Simulation summary

transfer of the CH3C(CH2)(CH3)N ligand from adsorbed Mo(CH3C(CH2)(CH3)N) to the Mo(111) surface, giving Mo* and CH3C(CH2)(CH3)N* by harmonic transition-state theory on r²SCAN+rVV10//rev-vdW-DF2 (remark: the same calculation in rev-vdW-DF2 missed its lab check on barriers) => log10 of the forward rate constant in s⁻¹ (200 °C) 3.5, log10 of the forward rate constant in s⁻¹ (300 °C) 5.2, log10 of the forward rate constant in s⁻¹ (400 °C) 6.4, log10 of the backward rate constant in s⁻¹ (300 °C, per site at unit coverages) 6.7
a-Si3N4 with an areal density of 4.3 per nm² for NH2 and 4.3 per nm² for NH, reaction [C6H5S]* + Ru(tmm)(CO)3 → [C6H5S]Ru(tmm)(CO)2* + CO (Ru(tmm)(CO)3 = tricarbonyl(trimethylenemethane)ruthenium) at a full inhibitor layer of benzenethiol (bound by PhSH + NH2* → C6H5S* + NH3; 3.4 per nm²), less one molecule per cell,, 1.16 nm² surface unit cell, gas-phase pressure of 10 Pa by transition-state theory on ωB97M-V//r²SCAN+rVV10 (remark: not checked against measurements; its edge-sharing tetrahedra may be unusually reactive; no saddle was found; one patch of a glass that a learned potential made; the products lie above the transition state; the slab has a lower form; with estimated vibrations) => log10 of the net rate per site in s⁻¹, ignoring competing reactions (150 °C) -15.4, log10 of the net rate per site in s⁻¹, ignoring competing reactions (250 °C) -12.2, log10 of the net rate per site in s⁻¹, ignoring competing reactions (350 °C) -10.1